Calculated properties

r²SCAN on HSE06 geometries gives the (V_{Si}–V_{Ge}) defect complex in zinc-blende SiGe (an ordered alloy, charge -3, spin 1/2, about C1 symmetry, nucleus: Ge with 3 Si at 2.42 to 2.44 Å, with the most spin) (remark: sensitive to the k-mesh) a net spin on the atom (in its Voronoi cell) of 0.240 electrons.

PBEsol on HSE06 geometries gives the (V_{Ga}–Si_{Ga}) defect complex in monoclinic gallium oxide (charge -1, spin 1/2, on the Ga site with 4 O at a mean 1.84 Å and the Ga site with 4 O at a mean 1.84 Å, about Cs symmetry, nucleus: Ga with 4 O at 1.83 to 1.87 Å, 4.14 Å from the atom with the most spin, mean of 2 alike) (remark: this charge is never the stable one) a net spin on the atom (in its Voronoi cell) of 0.000 electrons.

hybrid DFT (HSE06) predicts that N on O's site next to interstitial Cu in alpha-quartz SiO2 (P3221) (charge +2, spin 1, about C1 symmetry, nucleus: Si with 3 O at 1.57 to 1.64 Å and 1 N at 1.77 Å, 1.77 Å from the atom with the most spin, mean of 2 alike) has a net spin on the atom (in its Voronoi cell) of -0.001 electrons, a net s spin on the atom (in its PAW sphere) of -0.004 electrons, a net p spin on the atom (in its PAW sphere) of -0.007 electrons and a net d spin on the atom (in its PAW sphere) of 0.001 electrons.

PBEsol on HSE06 geometries predicts that Au on Si's site in diamond cubic Si (Fd-3m) (charge +1, spin 1, about Cs symmetry, nucleus: Au with 4 Si at 2.44 to 2.47 Å, part of the defect and with the most spin) (remark: the ground state is unsure) has a net spin on the atom (in its Voronoi cell) of 0.279 electrons.

r²SCAN on HSE06 geometries gives a Cu_{Hf} center in HZO (Pc, No. 7) (polar orthorhombic phase, Hf and Zr in alternate (001) planes, charge -2, spin 1/2, about C1 symmetry, nucleus: Hf with 7 O at 2.04 to 2.30 Å, 3.65 Å from the atom with the most spin) a net spin on the atom (in its Voronoi cell) of 0.002 electrons.

r²SCAN on HSE06 geometries gives a V_{Ge} center in germanium (at the measured lattice, charge -3, spin 1/2, about C1 symmetry, nucleus: Ge with 3 Ge at 2.49 to 2.54 Å, 3.19 Å from the atom with the most spin) (remark: probably depends on the cell's size; sensitive to the k-mesh) a net spin on the atom (in its Voronoi cell) of 0.113 electrons.

r²SCAN on HSE06 geometries gives the (H_{i}–C_{N}) defect complex in sinoite (disilicon dinitride oxide) (charge -1, spin 1/2, about C1 symmetry, nucleus: Si with 1 O at 1.64 Å, 2 N at 1.73 to 1.74 Å and 1 C at 1.78 Å, 2.44 Å from the atom with the most spin) (remark: this charge is never the stable one) a net spin on the atom (in its Voronoi cell) of 0.024 electrons.

PBEsol on HSE06 geometries predicts that a Cr_{Hf} center in monoclinic hafnium oxide (P21/c, No. 14) (charge +1, spin 1/2, about C1 symmetry, nucleus: Cr with 6 O at 1.64 to 2.22 Å, part of the defect and with the most spin) has a net spin on the atom (in its Voronoi cell) of 1.038 electrons.